In2WO4 (I4/mmm)
functional: DFT (r2SCAN)
net spin moment: 0.00 Bohr magnetons per atom

SrCd2As2 (P-3m1)
functional: r2SCAN+rVV10
modulus of rigidity (G): 32 GPa
Young's modulus E: 81 GPa

Ni2W3O8 (P63mc)
functional: r2SCAN+U
crystal density: 9.21 g cm⁻³
ΔE vs. competing phases: 129 meV per atom

Cr2RhO6 (P42/mnm), (211) surface
functional: DFT (r2SCAN)
surface formation energy: 1.27 J m⁻²

TiVMoN3 (R3)
functional: DFT (PBEsol)
compression modulus: 349 GPa

PrCoSi (P4/nmm)
functional: DFT (r2SCAN)
minimum swap energy ΔE_swap over pairs of unlike atoms: 2.98 eV

BaB2O4 (Aea2)
functional: hybrid DFT (HSE06)
calculated energy band gap: 6.56 eV
experiment: BaB2O4 (β, R3c): band gap = 6.24 eV (single crystal, 298 K, indirect, optical absorption edge)

KLiBaSrH6 (F-43m)
functional: DFT (r2SCAN)
average volume per atom: 16.4 Å³ per atom

K4Mo14N21 (P-6)
functional: DFT (r2SCAN)
ΔHf: -0.53 eV/atom

SnTe3 (R-3m)
functional: DFT (r2SCAN)
average volume per atom: 31.5 Å³ per atom

RbAg2NbS4 (I222), (100) surface
functional: DFT (r2SCAN)
ionization energy: 5.63 eV

Cs2YBiS4 (P2/c)
functional: r2SCAN+rVV10
modulus of rigidity (G): 26 GPa
Young's modulus E: 65 GPa

Si34B2C35O (Pmm2)
functional: hybrid DFT (HSE06)
calculated energy band gap: 2.02 eV

Y2OsI2 (R-3m)
functional: r2SCAN+rVV10
crystal density: 6.67 g cm⁻³
ΔE vs. competing phases: 294 meV per atom
cohesive energy per atom: 4.77 eV/atom
density of states at the Fermi energy: 0.23 per eV per atom

SmIrSe3 (Pnma)
functional: DFT (r2SCAN)
crystal density: 8.95 g cm⁻³
ΔE vs. competing phases: 40 meV per atom

Gd4Bi2O9 (I4/m)
functional: DFT (r2SCAN)
remark: the magnetic order is undecided
net spin moment: 0.00 Bohr magnetons per atom

LaBiO2I2 (P4mm)
functional: the RPA on parting layers (on PBEsol's orbitals, with r2SCAN+D4's spacing and relaxation)
ACFDT-RPA exfoliation energy E_exf: 12.3 meV/Å^2

Sc6TeO12 (R-3)
functional: HSEsol
ΔHf: -3.31 eV/atom

Mg11Cd6Zn12GeSe30 (P1)
functional: HSEsol
average volume per atom: 24.9 Å³ per atom

Cs5Mo4AsO16 (P-1)
functional: DFT (r2SCAN)
net spin moment: 0.00 Bohr magnetons per atom

MgCO3 (Cmcm)
functional: r2SCAN+rVV10
ΔE vs. competing phases: 43 meV per atom

Cd11Zn4InPTe15 (Cm), (010) surface
functional: DFT (r2SCAN)
surface formation energy: 0.27 J m⁻²

LaCo2Si2 (P21/c), (001) surface, no spin
functional: DFT (r2SCAN)
surface formation energy: 1.66 J m⁻²

CoGa5(BO3)6 (P-3)
functional: hybrid DFT (HSE06)
calculated energy band gap: 4.47 eV